{"compound": "BaSr8In12Se15", "space_group": "P31m", "method": "r2SCAN+rVV10", "V/N [Å³/atom]": 29.6}
{"compound": "Ho2ScHfRe6Os2", "space_group": "P3m1, #156", "method": "r2SCAN", "V/N [Å³/atom]": 17.5}
{"compound": "CrNb5O6", "space_group": "P4/mmm, #123", "method": "r2SCAN", "crystal density [g/cc]": 6.95, "energy relative to competing phases [meV per atom]": 51, "cohesive energy [eV atom⁻¹]": 6.53, "density of states at the Fermi level [per eV per atom]": 0.31}
{"compound": "NaMgCuSi", "space_group": "Pmn21", "method": "r2SCAN", "E_form [eV atom⁻¹]": 0.03}
{"compound": "CsCuHfSe3", "space_group": "Cmcm, #63", "method": "r2SCAN", "crystal density [g/cc]": 6.33, "energy relative to competing phases [meV per atom]": -19, "cohesive energy [eV atom⁻¹]": 4.40}
{"compound": "Ag3Ga2(AsO4)3", "space_group": "Ia-3d, #230", "method": "r2SCAN", "bulk modulus [GPa]": 130}
{"compound": "Co5Ni3Pt7(001) surface", "space_group": "I4mm, #107", "method": "r2SCAN", "H2O adsorption energy ΔE_ads in the molecular state from r2SCAN [eV]": -0.60}
{"compound": "NaSr4GaAs2Te3", "space_group": "P21/c, #14", "method": "r2SCAN+rVV10", "calculated VBM–CBM gap [eV]": 1.55}